Simulation summary

At the r²SCAN+rVV10 level, a free-standing (100) slab of antipolar orthorhombic (Pbca) HfO2 with 6 cation layers (10.0 × 5.2 × 5.0 Å cell setting, -3% equibiaxial strain, adsorbate-free) (remark: not checked against measurements) shows an energy of the equally strained crystal that it was cut from relative to the bulk monoclinic (P21/c) phase without strain of 111.3 meV per cation.